First-principles data

Calculations on the reaction SiH2Cl2(g) → SiHCl2* + H* (dissociative adsorption) at the two atoms of one dimer (bare Si and bare Si) on clean Si(001)-2×1 with a single As atom at the nearest non-bonded equivalent surface site (2.36 nm² cell) with r2SCAN+rVV10 (remark: this method missed its lab check on barriers) yield an activation energy from the adsorbed state of 0.17 eV, a saddle-point energy relative to the separated reactants of -0.22 eV, a reverse reaction barrier of 2.21 eV and an overall energy barrier (largest rise from any state to a later one) of 0.17 eV.

With rev-vdW-DF2, we obtain for the elementary step Ta(NH3)F(ad) → TaF(ad) + NH3(ad) on ε-TaN(10-11) terminated by N atoms (remark: the barrier may be too low, as DFT didn't follow the whole path; the saddle is mainly another motion than the bond's breaking) a tantalum-nitrogen distance in the activated complex (bond being broken) of 2.67 angstrom, a ν_imag of the transition state (magnitude, slab frozen) of 94 1/cm, a q_ads(TS), net Bader charge of 0.86 e and a ZPE difference between transition state and initial state of -0.02 eV.

With r2SCAN+rVV10, we obtain for MoCl5 adsorbed on a full inhibitor layer of aniline (bound by aniline + OH* → C6H6N* + H2O; 2.7 per nm²), less one molecule per cell, on a-MoO3 with 4.1 OH/nm² (Mo native oxide model) (1.46 nm² cell) (remark: not checked against measurements; one patch of a glass that a learned potential made) an adsorption energy for molecular (undissociated) adsorption, negative if favorable of -1.87 eV.

With optB88-vdW//r2SCAN+rVV10, we obtain for the reaction [CHO2]* + HfCl4 → Cl* + [CHO2]HfCl3 at a full inhibitor layer of HCOOH (bound by HCOOH + OH* → CHO2* + H2O; 4.1 per nm²) on amorphous SiO2 with 4.1 OH per nm² (1.45 nm² cell) (remark: not checked against measurements; from a constrained structure, not a true saddle; one patch of a glass that a learned potential made; the slab has a lower form) an ETS − E(separated reactants) of 0.01 eV and an activation barrier from the adsorbed state of 1.28 eV.